{"formula": "gaseous P(SH)2", "case": "name: bis(sulfanyl)phosphorus", "xc": "CCSD(T)//ωB97X-D3(BJ)", "remark": "not checked against measurements", "vertical ionization energy [eV]": 7.51, "adiabatic ionization energy (AIE) [eV]": 7.38, "electron affinity at the fixed neutral geometry [eV]": 0.90, "adiabatic EA [eV]": 1.72, "anion VDE [eV]": 2.10}
{"formula": "reaction AlCpI2* → AlCpI* + I* on Al-terminated θ-CuAl2(001)", "xc": "harmonic transition-state theory on RPBE//rev-vdW-DF2", "log10 of the reverse rate constant in s⁻¹ at 300 °C, per site at unit coverages": 11.5, "log10 of the reactive sticking coefficient at 300 °C": 0.0}
{"formula": "gaseous MoF4(OH)", "case": "name: tetrafluoro(hydroxo)molybdenum", "xc": "binary-encounter-Bethe (BEB) theory on Hartree-Fock orbitals with an ωB97M-V threshold", "remark": "not checked against measurements; Hartree-Fock's electronic state may differ from DFT's", "Maxwellian electron-impact ionization rate coefficient at T_e = 2 eV [m³/s]": 3.4e-17, "Maxwellian electron-impact ionization rate coefficient at T_e = 3 eV [m³/s]": 3.7e-16, "Maxwellian electron-impact ionization rate coefficient at T_e = 5 eV [m³/s]": 3.9e-15, "Maxwellian electron-impact ionization rate coefficient at T_e = 10 eV [m³/s]": 3.2e-14}
{"formula": "wurtzite GaN", "sg": "No. 186", "case": "point defect Co_Ga, charge 0, spin 2, about Cs symmetry, nucleus: Ga with 4 N at 1.94 to 1.96 Å, 3.18 Å from the atom with the most spin, mean of 2 alike", "xc": "HSE06 hybrid DFT", "remark": "the isotropic part lacks core polarization", "Fermi contact term for ⁶⁹Ga [MHz]": -1.18, "anisotropic part (A∥ − a_iso)/2 of the ⁶⁹Ga hyperfine interaction [MHz]": 0.93}
{"formula": "I41/amd TiO2 (anatase) as a freestanding (110) slab 18 cation layers thick", "case": "bare", "xc": "r2SCAN+rVV10", "remark": "not checked against measurements", "σ_surf along the 5.34 Å cell vector (tension-positive convention) [N/m]": -1.22, "surface stress in the in-plane direction orthogonal to the 5.34 Å edge of the surface cell (positive values tensile) [N/m]": 0.75, "magnitude of the surface shear stress along the 5.34 Å cell edge [N/m]": 1.03}
{"formula": "MoOCl3 adsorbed on Si-terminated tetragonal MoSi2(112)", "xc": "detailed balance with unit sticking on r2SCAN+rVV10//rev-vdW-DF2", "remark": "the same calculation in rev-vdW-DF2 missed its lab check on binding energies; some starts fell apart, so it may be short-lived", "log10 of the desorption rate constant in s⁻¹ at 200 °C": -15.8, "log10 of the desorption rate constant in s⁻¹ at 300 °C": -9.7, "log10 of the desorption rate constant in s⁻¹ at 400 °C": -5.5}
{"formula": "amorphous InGaZnO4", "case": "Zn atom (bonded to 4 O; 2.82 Å from the defect) at interstitial H (charge -1; as a hydroxyl; nearest metals Zn at 2.5 Å, Ga at 2.7 Å, Zn at 2.7 Å, In at 2.8 Å and Zn at 2.8 Å)", "xc": "r2SCAN meta-GGA", "remark": "such values missed their lab check; a learned potential made the glass; metals trap two of the electrons, and in HSE06 such forms are almost never as stable as charge +1; includes a lasting rearrangement of the glass", "C_Q (e²qQ/h) of ⁶⁷Zn [MHz]": 17.2, "asymmetry η_Q of the quadrupole coupling tensor": 0.24}
{"formula": "the reaction SiHBr* → SiH* + Br* on W(110)", "xc": "rev-vdW-DF2", "d_TS(Si-Br), breaking bond [Å]": 2.70, "magnitude of the imaginary frequency at the transition state in the rigid-slab approximation [cm-1]": 70, "Bader charge on the adsorbate in the transition state (net) [e]": -0.61, "zero-point vibrational energy correction to the forward reaction barrier [eV]": -0.02}
{"formula": "interstitial oxygen at the commensurate interface between Ru(0001) and silicon-terminated CoSi2(111)", "case": "one solute atom per 0.86 nm², matched at 7:13 surface cells, rotated by 5.2°, Ru strained by 2% and 2%", "xc": "r2SCAN meta-GGA", "remark": "not checked against measurements; an idealized interface, with no sites tried inside the Ru; the conductor would break within itself first", "free-surface segregation energy from an interstitial site in bulk CoSi2 (negative if bound) (solute on the Ru fracture surface) [eV]": -2.18}
{"formula": "solid Al(C4H11N)(Me)Cl2 (C4H11N has SMILES CC(C)(C)N)", "case": "molecular crystal, space group P212121, 4 formula units per primitive cell", "xc": "rev-vdW-DF2", "mass density [g/cm³]": 1.307, "min(a, b, c) [Å]": 6.171, "second-shortest cell length [Å]": 10.151, "maximum cell length [Å]": 15.097, "lowest zone-centre optical phonon wavenumber [cm-1]": 23}
{"formula": "the reactant complex of the gas-phase reaction Ru(C2H5)Cp(CO)2 + Si(OH)(CH3)(OSiH3)2 → Ru(OSi(CH3)(OSiH3)2)Cp(CO)2 + C2H6", "case": "singlet; second reactant: a molecular model of a silanol beside a methyl; surface modeled: a low-k organosilicate", "xc": "ωB97X-D3(BJ)", "entropy change from the isolated reactants at 298 K and 1 bar [J/(mol K)]": -197.2, "net Hirshfeld charge on the first reactant moiety [e]": 0.09}
{"formula": "gas-phase dissociative ionization e⁻ + SiH(NEt2)2 → SiH(NEt2) + NEt2⁺ (rearranged) + 2 e⁻", "xc": "PBE0-D3(BJ)//ωB97X-D3(BJ)", "remark": "not checked against measurements", "0 K thermochemical threshold energy [eV]": 7.38}
{"formula": "oxygen vacancy (V_O) close to the interface between amorphous HfO2 and amorphous In2O3", "case": "6.5 Å into the amorphous In2O3 from interface 1, total charge 0, reaction: the O vacancy + H2 → 2 H on its cations", "xc": "r2SCAN+rVV10 + transition-state theory with a kT/h prefactor", "remark": "one path at one site in one model; more than one step, with one saddle converged; not checked against measurements", "log10 k_−1 (k_−1 in s⁻¹, reverse step, ZPE-corrected) at 125 °C": 5.1, "log10 k_−1 (k_−1 in s⁻¹, reverse step, ZPE-corrected) at 400 °C": 8.6}
{"formula": "gaseous SiF3I", "xc": "ωB97X-D3(BJ)", "total dipole moment [D]": 1.22}
{"formula": "amorphous In-Zn-O with In:Zn = 1:5", "case": "In atom (bonded to 5 O; to 6 O without the defect; 2.51 Å from the defect) (the higher in coupling of 2 such) at an O vacancy (charge +2; the missing O was bonded to 3 In and 2 Zn; nearest metals In at 2.5 Å, In at 2.5 Å, Zn at 2.5 Å, In at 2.6 Å and Zn at 2.7 Å)", "xc": "LAK on r2SCAN geometries", "remark": "such values missed their lab check, which had only other elements; a learned potential made the glass", "¹¹⁵In quadrupole coupling C_Q (eQV_zz/h) [MHz]": 179}
{"formula": "bcc W(110)/TiN(111)/bcc W(110) junction with 3 atomic layers of N-terminated rock-salt TiN", "case": "listed from the bottom up, matched at 10:9:10 surface cells, strained by up to 1.3%, close-packed rows parallel", "xc": "LAK + Landauer transport", "remark": "the same calculation in r2SCAN missed its lab check on sharp joins of pure metals; an idealized interface", "area-specific resistance [fΩ m²]": 2.78, "mean electron reflectivity [%]": 66.4, "specific Landauer conductance (per unit area) [×10¹⁵ S/m²]": 0.2388}
{"formula": "gaseous CF3CHFCF3", "case": "name: 1,1,1,2,3,3,3-heptafluoropropane", "xc": "ωB97M-V//ωB97X-D3(BJ)", "remark": "probably too low, as the hole spreads too widely", "vertical ionization energy [eV]": 13.51}
{"formula": "P21/c monoclinic phase of ZrO2 with Zn dopants at 3.12% of cation sites and charge-neutralizing O vacancies at 1.56% of sites", "case": "clamped to the polar phase's (001) plane at 0% biaxial strain, in its own lowest orientation, one quasi-random Zr31ZnO63 cell", "xc": "r2SCAN meta-GGA", "remark": "not checked against measurements", "shortest pseudocubic lattice parameter [Å]": 5.070, "pseudocubic lattice parameter b_pc, with a_pc ≤ b_pc ≤ c_pc [Å]": 5.280, "longest cell edge in the pseudocubic setting [Å]": 5.311}
{"formula": "aqueous cleavage of the Si-Si bond of SiH3-SiH3 (a cluster model of silicon) by water (helped by ethylenediamine)", "case": "3 further explicit waters, etchant at 1 mol/L, associative path", "xc": "r2SCAN-D4/SMD//B3LYP-D4", "remark": "this method missed its lab check; in ωB97M-V/SMD it lies below a neighboring minimum, so is no barrier from that side", "free energy of the H-transfer transition state TS3 relative to the isolated reactants at 25 °C [kJ mol⁻¹]": 39.2}
{"formula": "AlN:Dy (16.7 cat%), layered hexagonal structure with the layers fixed flat", "case": "stress-free, one quasi-random Al40Dy8N48 cell", "xc": "r2SCAN+rVV10", "remark": "the same calculation in HSE06 missed its lab check; 4f levels left out", "computed VBM–CBM gap (counting any defect levels) [eV]": 2.40}
{"formula": "α-cristobalite SiO2(101) surface with 4.9 single silanol groups per nm²", "case": "N atom (in C4H14N3Zr; bonded to 2 H and Zr; accepting an H bond from O) of the adsorbed product of the step O-Zr(NMe2)3* + NH3 → O-Zr(NH2)(NMe2)2* + HNMe2 (earlier: Zr(NMe2)4 binds at O-H and loses NMe2 as HNMe2), coverage 0.61 per nm²", "xc": "r2SCAN on r2SCAN+rVV10 geometries", "remark": "the product may have lower forms", "Q_Bader of N (ground state) [e]": -1.41, "final-state partial charge on N from Bader analysis, including the charge of the core hole [e]": -1.29, "Bader electron gain ΔN of the adsorbate in response to core ionization (overestimates the transferred charge)": 0.15}
{"formula": "coherent epitaxial Ni film on Pd(110)", "xc": "rev-vdW-DF2", "remark": "the same calculation in r2SCAN+rVV10 missed its lab check on wetting; the program warned about an electronic state", "per-atom atomization energy of the first adsorbed monolayer, to free atoms and the bare substrate [eV]": 4.69}
{"formula": "amorphous phase of In-Ga-Zn-O with 1:1:2 cation stoichiometry", "case": "O atom (bonded to 1 In, 1 Ga and 2 Zn; to 1 In and 3 Zn without the defect; 2.66 Å from the defect) at interstitial H (charge -1; as H on metal; nearest metals Zn at 1.7 Å, Zn at 1.7 Å, Ga at 2.5 Å, Zn at 3.0 Å and Ga at 3.2 Å)", "xc": "HSE06 on r2SCAN geometries", "remark": "such values missed their lab check; a learned potential made the glass; usually not the lowest form at this charge", "¹⁷O quadrupole coupling C_Q (eQV_zz/h) [MHz]": -3.11}
{"formula": "gas-phase reaction CH3CH2OH → C2H4 + H2O", "xc": "CCSD(T)//PBE0-D3(BJ)", "remark": "not checked against measurements", "molar reaction enthalpy at 298 K [kJ mol⁻¹]": 45.1}
{"formula": "reaction cyclo[CH(CH(CH3)2)CH2CH2CH(CH3)CH2CH2]* → cyclo[C(CH(CH3)2)CH2CH2CH(CH3)CH2CH2]* + H* on Ru(10-15)", "xc": "RPBE//rev-vdW-DF2", "remark": "the reactant is unbound in this method, so this means little", "activation energy from the adsorbed reactant [eV]": 0.96}
{"formula": "gas-phase dissociative ionization e⁻ + Si(OMe)3(StBu) → Si(OMe)2(StBu)⁺ + OCH3 + 2 e⁻", "xc": "PBE0-D3(BJ)//ωB97X-D3(BJ)", "remark": "not checked against measurements", "0 K thermochemical threshold energy [eV]": 10.68}
{"formula": "sinoite (Si2N2O)", "case": "(O_N–H_i) defect complex, charge +1, spin 1/2, about C1 symmetry, nucleus: Si with 1 O at 1.62 Å and 3 N at 1.72 to 1.73 Å, 2.85 Å from the atom with the most spin", "xc": "HSE06 hybrid DFT", "remark": "this charge is never the stable one; the isotropic part lacks core polarization", "smallest-magnitude principal value of the ²⁹Si hyperfine tensor [MHz]": -0.61, "²⁹Si principal hyperfine coupling constant (intermediate in magnitude) [MHz]": -0.66, "largest-magnitude principal component of A(²⁹Si) [MHz]": -2.26}
{"formula": "Ni cluster with 5 atoms on Rh(111)", "case": "unreacted with the surface", "xc": "RPBE", "remark": "the same calculation in r2SCAN+rVV10 missed its lab check", "energy of the heaped or upright form less the flat-lying form [eV]": 0.76}
{"formula": "Se adatom on the S side of free-standing monolayer Janus 2H-MoSSe", "xc": "dielectric-dependent range-separated hybrid r2SCAN", "most stable charge state for E_F at midgap [e]": 0.00, "maximum stable defect charge q_max [e]": 1, "most negative stable charge state [e]": 0.00}
{"formula": "clean (001) surface of silicon with 2×1 periodicity", "case": "reaction SiH2(g) → SiH2* (addition to dangling bonds; the Si atom bridges the two sites) at the two atoms of one dimer (bare Si and bare Si), 2.36 nm² cell", "xc": "r2SCAN+rVV10", "remark": "this method missed its lab check on barriers; no saddle was found", "forward barrier from the beginning of the reaction path [eV]": 0.00}
{"formula": "the gas-phase ion-pair formation e⁻ + ZnCl2(CO) → ZnCl2⁻ + CO⁺ + e⁻", "xc": "ωB97M-V//ωB97X-D3(BJ)", "remark": "not checked against measurements", "0 K thermochemical threshold energy [eV]": 13.26}
{"formula": "MoS2 nanosheet one layer thick, carrying 5.7 F adatoms per square nanometre", "case": "reaction HF(g) → F(surface) + 1/2 H2(g), 1.40 nm² cell", "xc": "HSE06//r2SCAN+rVV10", "remark": "not checked against measurements; a rebuilt layer, which a real surface needn't reach", "mean differential reaction energy over the range from zero to this coverage [eV]": 1.30}